DFT results

compound & symmetry & functional & cell volume per atom [Å^3/atom] \\
\hline
Fe3Al & Immm & r²SCAN & 12.2 \\